Calculated properties

Crystal, Case, Theory, Remark, Result
amorphous Zr60Sr40 oxide, -, r2SCAN with HSE06's shift, a learned potential made the glass, theoretical Tauc-plot optical bandgap 5.286 eV; index of refraction at 633 nm 2.001
"amorphous zirconium hafnium lanthanum oxide (Hf/(Zr+Hf+La) = 0.25, La/(Zr+Hf+La) = 0.23)", -, r2SCAN+rVV10, a learned potential made the glass, density d 6.61 g/cc
"a-Te-Se-Ge (32 at.% Se and 31 at.% Ge, balance Te)", -, r2SCAN+rVV10, a learned potential made the glass; this method failed its lab check; its conductivities tend to be low, AF thermal conductivity at room temperature 0.132 W/mK; thermal diffusivity at room temperature 0.107 mm²/s
amorphous Ge22Se55Te23, -, r2SCAN+rVV10, a learned potential made the glass; its conductivities tend to be high, Cahill minimum lattice thermal conductivity at room temperature 0.24 W/mK; Cahill–Pohl κ_min(T → ∞) 0.24 W/mK; longitudinal wave velocity 2.11 km s⁻¹; shear sound velocity 1.13 km s⁻¹
amorphous Y39Hf31Zr30 oxynitride with 29% N, -, r2SCAN+rVV10, a learned potential made the glass, specific heat capacity in the harmonic approximation at 500 K 0.410 J/(g K); specific heat capacity in the harmonic approximation at 600 K 0.422 J/(g K)
amorphous Ge16As11Se73, -, r2SCAN with HSE06's shift, "a learned potential made the glass; this method failed a lab check: Tauc gap, between like materials", theoretical Tauc-plot optical bandgap 1.639 eV
"a-Sb-Se-Te-S (21 at.% Se, 14 at.% Te and 13 at.% S, balance Sb)", -, r2SCAN+rVV10, a learned potential made the glass, specific heat capacity in the harmonic approximation at 500 K 0.241 J/(g K); specific heat capacity in the harmonic approximation at 600 K 0.242 J/(g K)
a-Y₂O₃, interstitial Al atom, HSE06, this method failed its lab check; a learned potential made the glass, site-to-site spread (1σ) of the (+3/+2) transition level above the valence band maximum 0.04 eV; site-to-site spread (1σ) of the (+2/+1) transition level above the valence band maximum 0.44 eV; site-to-site spread (1σ) of the (+3/+1) transition level above the valence band maximum 0.21 eV